First-principles data

LaCrN2 (No. 129) | r²SCAN | formation energy: -1.13 eV atom⁻¹
Nb4WN3H2 (No. 187) | r²SCAN | theoretical density: 9.70 g/cm³ | signed distance to the hull of all other phases (positive above): 117 meV per atom | cohesive energy (E_coh): 6.04 eV atom⁻¹ | D(E_F): 0.37 per eV per atom
TaReSb (No. 216) | PBE | magnetic moment: 0.00 Bohr magnetons per atom
boron trioxide (No. 43) | HSE06 | calculated direct gap E_g^dir: 7.70 eV
SrMo2O7 (No. 42) | r²SCAN | magnetic moment: 0.00 Bohr magnetons per atom
BaLaCo2O6 (No. 129) | r²SCAN | theoretical density: 6.98 g/cm³ | signed distance to the hull of all other phases (positive above): 49 meV per atom | cohesive energy (E_coh): 5.49 eV atom⁻¹
cubic Laves phase YCo2 (Fd-3m) | PBE | max. atomic moment: 1.18 Bohr magnetons | magnetization: 0.47 T | Fermi-level spin polarization magnitude: 72 % | E(lowest non-FM order) − E(FM): 26 meV per magnetic atom; vs expt.: YCo2 (amorphous): saturation moment per atom = 1.07 μB (approximate, moment per Co atom)
NaYSi2O4(OH)4 (No. 1) | r²SCAN+rVV10 | average volume per atom: 9.3 Å^3/atom